formula & system & method & remark & Si-29 contact hyperfine constant [MHz] & axial component b of the ²⁹Si hyperfine tensor (A∥ = a + 2b) [MHz] \\
\hline
Si & Au$_{\mathrm{Si}}$ center, charge +1, spin 1, about Cs symmetry, nucleus: Si with 4 Si at 2.35 to 2.36 Å, 5.94 Å from the atom with the most spin, mean of 2 alike & DD-PBE0 on HSE06 geometries & the ground state is unsure; the isotropic part lacks core polarization & -8.36 & -2.32 \\